With r²SCAN, we obtain for V_In with added H near the a-HfO₂/a-In₂O₃ interface (a-In₂O₃ side of interface 1, d = 0.8 Å) (remark: one site in one model; shallow levels aren't counted) a lowest-formation-energy charge state with the Fermi level at the valence band edge of amorphous In₂O₃ of 2 e and a thermodynamically stable charge state for EF at the a-In₂O₃ CBM of -2 e.